First-principles data

With HISS, we obtain for an O vacancy with 2 N in place of 2 O beside it near the interface of amorphous HfO<sub>2</sub> on amorphous In<sub>2</sub>O<sub>3</sub> (0.6 Å into the amorphous In2O3 from interface 1) (remark: one site in one model; shallow levels aren't counted; the defect moves or rebonds away from this site; includes a wider rearrangement of the stack; a more oxidized form may be more stable) a stable charge with the Fermi level at the VBM of amorphous In2O3 of 6 e.